Computed values

## ZrTi2H4 (space group Fd-3m)
DFT-r2SCAN results
incompressibility: 138 GPa

## HfZr2Pt (space group P4/mmm)
DFT-r2SCAN results
atomic volume: 20 Å^3/atom